DFT results

1. CrB-type YSi in Cmcm, orthorhombic, -3% uniaxial strain along [010]: HSE06 hybrid DFT (remark: without LO-TO splitting) maximum zone-center phonon frequency (no LO-TO splitting) 365 cm-1